Calculated properties

BaAg2CrS4 (space group I222); r²SCAN; shortest Cr–S distance: 2.20 angstrom; shortest Ag–S distance: 2.46 angstrom; shortest Ba–S distance: 3.29 angstrom
monoclinic Pt₃IrLa₆ (space group No. 14); r²SCAN; shortest La–Ir distance: 2.78 angstrom; shortest La–Pt distance: 2.86 angstrom
orthorhombic Pu₂CuCaO₈ (space group No. 65); r²SCAN+U; shortest Pu–O distance: 1.88 angstrom; shortest Cu–O distance: 1.98 angstrom; shortest Ca–O distance: 2.17 angstrom
Ti3Pt4 (space group R-3); r²SCAN; shortest Ti–Pt distance: 2.60 angstrom; shortest Pt–Pt distance: 2.70 angstrom
orthorhombic Sn₂HfCuS₅ (space group No. 36); r²SCAN; shortest Cu–S distance: 2.27 angstrom; shortest Hf–S distance: 2.49 angstrom; shortest Sn–S distance: 2.60 angstrom
rhombohedral Al₂Co₇Y₃ (space group No. 166); r²SCAN; shortest Co–Al distance: 2.44 angstrom; shortest Co–Co distance: 2.45 angstrom; shortest Y–Co distance: 2.91 angstrom; shortest Y–Al distance: 2.99 angstrom
TiRuRhGa (space group F-43m); r²SCAN; shortest Ru–Ga distance: 2.62 angstrom; shortest Ti–Rh distance: 2.62 angstrom; shortest Ti–Ru distance: 2.62 angstrom
ScMg4Ag (space group P4/mmm); r²SCAN; shortest Mg–Ag distance: 2.85 angstrom; shortest Mg–Mg distance: 3.10 angstrom; shortest Sc–Mg distance: 3.17 angstrom
tetragonal IrCoSc₂ (space group No. 123); r²SCAN; shortest Sc–Co distance: 2.73 angstrom; shortest Sc–Ir distance: 2.77 angstrom
tetragonal Al₂RuNi₉ (space group No. 123); r²SCAN; shortest Ni–Al distance: 2.48 angstrom; shortest Ni–Ni distance: 2.50 angstrom; shortest Ni–Ru distance: 2.52 angstrom
monoclinic V₂PaK₃Se₆ (space group No. 12); r²SCAN+rVV10; shortest V–Se distance: 2.68 angstrom; shortest Pa–Se distance: 2.79 angstrom; shortest K–Se distance: 3.18 angstrom
C14H14B2N2NiO8S4 (space group P-1); r²SCAN+rVV10; shortest H–O distance: 0.97 angstrom; shortest N–H distance: 1.04 angstrom; shortest H–C distance: 1.08 angstrom; shortest C–O distance: 1.23 angstrom; shortest B–O distance: 1.35 angstrom; shortest C–C distance: 1.38 angstrom
orthorhombic PuSc₂MnO₈ (space group No. 65); r²SCAN; shortest Mn–O distance: 1.89 angstrom; shortest Pu–O distance: 2.00 angstrom; shortest Sc–O distance: 2.02 angstrom
tetragonal Pt₂CoZr (space group No. 123); r²SCAN; shortest Pt–Pt distance: 2.79 angstrom; shortest Zr–Co distance: 2.79 angstrom
orthorhombic NbK₇P₄ (space group No. 31); r²SCAN+rVV10; shortest Nb–P distance: 2.40 angstrom; shortest K–P distance: 3.08 angstrom; shortest K–K distance: 3.17 angstrom
monoclinic Cu₈Rb₃S₆ (space group No. 12); r²SCAN; shortest Cu–S distance: 2.20 angstrom; shortest Rb–S distance: 3.30 angstrom